| Formula | Space group | Theory | Result |
|---|---|---|---|
| C12H9ClN2O4 | P-1 | r²SCAN+rVV10 shifted to the HSE06 gap | refractive index extrapolated to infinite wavelength 1.89; ion-clamped dielectric constant 3.57; index of refraction at 589 nm 1.98; birefringence Δn at long wavelengths 0.593; Δn at 589 nm 0.729; Abbe value 12 |
| C14H11FN2O3 | Cc | r²SCAN+rVV10 shifted to the HSE06 gap | refractive index extrapolated to infinite wavelength 2.01; ion-clamped dielectric constant 4.04; index of refraction at 589 nm 2.33; birefringence Δn at long wavelengths 0.929; Δn at 589 nm 1.524; direct-transition absorption onset at α = 1 × 10⁴ cm⁻¹ 2.56 eV |